DFT (PBEsol) gives Cd4Hg2SeSTe4 (C222) a bulk modulus of 46 GPa.

PET-OMat-S (machine-learned potential) gives La3Rh2In3 (P-62m) a bulk modulus of 61 GPa.

PET-OMAD-S (machine-learned potential) predicts that KNaPdS2 (Cmc21) has a bulk modulus of 37 GPa.

BLYP predicts that Ag2ZnBr4 (P-42m) has a bulk modulus of 19 GPa.

PET-MAD-S 1.6 (machine-learned potential) gives In2Al3P4Sb (R3m) a bulk modulus of 66 GPa.

DFT (PBEsol) predicts that Co4PdNi (Amm2) has a bulk modulus of 230 GPa.

PET-OMat-S (machine-learned potential) predicts that FeNi5 (P4/mmm) has a bulk modulus of 184 GPa.

PET-MAD-S 1.6 (machine-learned potential) predicts that Ca4MgTe5 (R-3m) has a bulk modulus of 42 GPa.

DFT (PBEsol) predicts that MgLa2Zn (P4/mmm) has a bulk modulus of 43 GPa.

DFT (PBEsol) gives V4Cr5 (I4/mmm) a bulk modulus of 242 GPa.

MACE-MPA-0 (machine-learned potential) predicts that Mn3Cr5Co (Imm2) has a bulk modulus of 121 GPa.

PET-MAD-S 1.6 (machine-learned potential) predicts that In4GaTe5 (Immm) has a bulk modulus of 40 GPa.

PET-OMat-S (machine-learned potential) gives Y4Ag2ZnAl (R-3m) a bulk modulus of 61 GPa.

DFT (PBEsol) gives Cs2SrMgBr6 (Fm-3m) a bulk modulus of 23 GPa.

PET-MAD-S 1.6 (machine-learned potential) gives Y2Pt6Si (R-3m) a bulk modulus of 158 GPa.

PET-OMAD-S (machine-learned potential) gives Mg2YPd4Al (R-3m) a bulk modulus of 101 GPa.